hexagonal CaCuP (11-20) surface (space group P6_3/mmc), 8.0 Å thick film by PBEsol → electron affinity χ 2.92 eV
bulk Janus 3R-MoSSe, ultrathin sheet, 2-layer by WC (remark: doubtful) → electron affinity χ 3.82 eV